Calculated properties

Formula  Space group  Case  Theory  Remark  Total spin magnetic moment of the cell [Bohr magnetons]  Highest spin magnetic moment among all atomic sites [Bohr magnetons]
tetragonal Cs₂MgI₄  #139  neutral Mg vacancy defect (Vac_Mg), supercell of 35 atoms  GGA-PBEsol  doubtful: the moment doesn't fit the electron count, so bands are partly filled on this k-mesh  1.495  0.266
tetragonal lead titanium oxide  #99  Re substituting for Pb (Re_Pb), 1-in-8 replacement  PBEsol+U  -  3  1.997
cubic indium(III) nitride  -  Rh substituting for In (Rh_In), 1-in-16 replacement  HSE  doubtful  0.250  0.191
trigonal Bi₅SbTe₉  #156  Zr substituting for Bi (Zr_Bi) (site 4 of 5), 1-in-15 replacement  r2SCAN+D3(BJ)  doubtful: the moment doesn't fit the electron count, so bands are partly filled on this k-mesh  0.875  0.498
LiNbO3-type zinc metatitanate  #161  Bi substituting for Ti (Bi_Ti), 1-in-8 replacement  AM05+U  -  0.925  0.168
Ca2LaRuO6  Pc  Cl substituting for O (site 4 of 6), 1 in 24  AM05  not the ground state  11  1.827
wolframite-type ScNbO4  P2/c  Mo substituting for Sc, 1 in 4  r²SCAN  -  3  1.834
tetragonal TiWNiCu  #99  Zr substituting for Ti (Zr_Ti), with 25% zirconium  WC  doubtful  0.735  0.245